According to B3LYP-D4/C-PCM, the second transition state in the aqueous cleavage of the In-O bond of In(OH)2(H2O)-OSn(OH)3 (a cluster model of an oxide of In, Ga, Zn or Sn, such as IGZO or ITO) by H3PO4 (3 further explicit waters, etchant at 1 mol/L, a path on which the metal first binds the new group; at this point: In-O breaks) has a length of the In–O bond to the leaving group of 2.919 Å and an abs(ν_imag) of 101 cm⁻¹.
At the B3LYP-D4/C-PCM level, the third transition state (TS3) on the pathway in which H₂PO₄⁻ attacks In(OH)₂(H₂O)-OIn(OH)₂(H₂O) (a cluster representing In₂O₃) in water and cleaves its In–O bond (3 further explicit waters, etchant at 1 mol/L, a path on which the metal first binds the new group; at this point: In-O breaks) shows a length of the In–O bond to the leaving group of 2.932 Å and an abs(ν_imag) of 107 cm⁻¹.
According to ωB97X-D3(BJ), gaseous In(OMe)3 (name: trimethoxoindium) has a central atom–ligand distance d(In–O) of 1.967 Å and an O–In–O valence angle of 120 deg.
According to B3LYP-D4/C-PCM, the third transition state in the aqueous cleavage of the In-O bond of In(OH)2(H2O)-OZn(OH)(H2O)2 (a cluster model of an oxide of In, Ga, Zn or Sn, such as IGZO or ITO) by HF with H3O⁺ (3 further explicit waters, etchant at 1 mol/L, its parts already together, a path on which the metal first binds the new group; at this point: In-O breaks) has a length of the In–O bond to the leaving group of 3.147 Å and an abs(ν_imag) of 108 cm⁻¹.
At the B3LYP-D4/C-PCM level, the third transition state in the aqueous cleavage of the In-O bond of In(OH)2(H2O)-OZn(OH)(H2O)2 (a cluster model of an oxide of In, Ga, Zn or Sn, such as IGZO or ITO) by oxalic acid (3 further explicit waters, etchant at 1 mol/L, a path on which the metal first binds the new group; at this point: In-O breaks) shows a length of the In–O bond to the leaving group of 3.293 Å and an abs(ν_imag) of 69 cm⁻¹.
At the B3LYP-D4/C-PCM level, the first intermediate in the aqueous cleavage of the In-O bond of In(OH)2(H2O)-OSn(OH)3 (a cluster model of an oxide of In, Ga, Zn or Sn, such as IGZO or ITO) by oxalic acid (3 further explicit waters, etchant at 1 mol/L, a path on which the metal first binds the new group; at this point: with the bond whole and a new group other than water on the metal) shows a length of the In–O bond to the leaving group of 2.078 Å.
At the ωB97X-D3(BJ) level, gaseous InOI (name: iodooxoindium) shows an indium–oxygen distance of 1.824 Å, an indium–iodine distance of 2.549 Å and an I–In–O angle of 180 deg.
According to B3LYP-D4/C-PCM, the second transition state in the aqueous cleavage of the In-O bond of In(OH)2(H2O)-OGa(OH)2(H2O) (a cluster model of an oxide of In, Ga, Zn or Sn, such as IGZO or ITO) by HF2⁻ (3 further explicit waters, etchant at 1 mol/L, a path on which the metal first binds the new group; at this point: In-F forms) has a length of the In–O bond to the leaving group of 2.140 Å, an abs(ν_imag) of 72 cm⁻¹, an indium–fluorine separation along the forming bond of 2.978 Å and a forming bond–leaving group bond angle of 57 deg.
According to ωB97X-D3(BJ), gaseous In(OMe)⁻ (doublet, anion of: methoxoindium) (remark: more diffuse functions might bind the anion more) has an indium–oxygen distance of 2.103 Å.
At the ωB97X-D3(BJ) level, the homogeneous gas-phase protolytic reaction between InF₃ and HCOOH producing In(HCOO)F₂ and HF shows a new In–O bond length in the first product of 2.17 Å, an In–O Mayer bond order in the first product (new bond) of 1.00, a q_Hirshfeld(In) in product 1 of 0.89 e, a r_H–F (new bond in product 2) of 0.93 Å and a Mayer bond order of the new H-F bond in the second product of 0.97.
According to B3LYP-D4/C-PCM, the transition state in the aqueous cleavage of the In-O bond of In(OH)2(H2O)-OIn(OH)2(H2O) (a cluster model of In2O3) by water (helped by NH3) (3 further explicit waters, etchant at 1 mol/L, hydrolysis; at this point: In-O breaks) has a length of the In–O bond to the leaving group of 3.196 Å and an abs(ν_imag) of 85 cm⁻¹.
At the B3LYP-D4/C-PCM level, the transition state in the aqueous cleavage of the In-O bond of [In(OH)3-OSi(OH)3]⁻ (a cluster model of a silicate of In) by OH⁻ (3 further explicit waters, etchant at 1 mol/L, hydrolysis; at this point: In-O breaks) (remark: continuum solvation is poor at so high a charge) shows a length of the In–O bond to the leaving group of 3.080 Å and an abs(ν_imag) of 78 cm⁻¹.
At the B3LYP-D4/C-PCM level, the second intermediate in the aqueous cleavage of the In-O bond of In(OH)2(H2O)-OSn(OH)3 (a cluster model of an oxide of In, Ga, Zn or Sn, such as IGZO or ITO) by H2O2 (keeping its O-O bond) (3 further explicit waters, etchant at 1 mol/L, a path on which the metal first binds the new group; at this point: with the bond whole and a new group other than water on the metal) shows a length of the In–O bond to the leaving group of 2.185 Å.
According to B3LYP-D4/C-PCM, the first transition state in the aqueous cleavage of the In-O bond of In(OH)2(H2O)-OZn(OH)(H2O)2 (a cluster model of an oxide of In, Ga, Zn or Sn, such as IGZO or ITO) by HF with H3O⁺ (3 further explicit waters, etchant at 1 mol/L, its parts already together, a path on which the metal first binds the new group; at this point: In-F forms) has a length of the In–O bond to the leaving group of 2.176 Å, an abs(ν_imag) of 93 cm⁻¹, an indium–fluorine separation along the forming bond of 2.786 Å and a forming bond–leaving group bond angle of 82 deg.
At the ωB97X-D3(BJ) level, gaseous InOCl⁻ (doublet, anion of: chlorooxoindium) shows an indium–oxygen distance of 1.952 Å, an indium–chlorine distance of 2.525 Å and a Cl–In–O angle of 119 deg.
At the ωB97X-D3(BJ) level, gaseous In(hfac)⁺ (doublet, cation of: (hexafluoroacetylacetonato)indium) shows a central atom–ligand distance d(In–O) of 2.623 Å and an O–In–O valence angle of 66 deg.
At the B3LYP-D4/C-PCM level, the first transition state in the aqueous cleavage of the In-O bond of [In(OH)3-OSi(OH)3]⁻ (a cluster model of a silicate of In) by F⁻ (3 further explicit waters, etchant at 1 mol/L, a path on which the metal first binds the new group; at this point: In-F forms) (remark: continuum solvation is poor at so high a charge) shows a length of the In–O bond to the leaving group of 2.079 Å, an abs(ν_imag) of 91 cm⁻¹, an indium–fluorine separation along the forming bond of 2.752 Å and a forming bond–leaving group bond angle of 79 deg.
According to B3LYP-D4/C-PCM, the first intermediate in the aqueous cleavage of the In-O bond of In(OH)2(H2O)-OZn(OH)(H2O)2 (a cluster model of an oxide of In, Ga, Zn or Sn, such as IGZO or ITO) by HF with H3O⁺ (3 further explicit waters, etchant at 1 mol/L, its parts already together, a path on which the metal first binds the new group; at this point: with the bond whole and a new group other than water on the metal) has a length of the In–O bond to the leaving group of 2.178 Å, a length of the new In-F bond of 2.060 Å and a ∠(new bond, bond to LG) of 168 deg.
At the ωB97X-D3(BJ) level, gaseous In(OiPr) (name: isopropoxoindium) shows an indium–oxygen distance of 2.019 Å.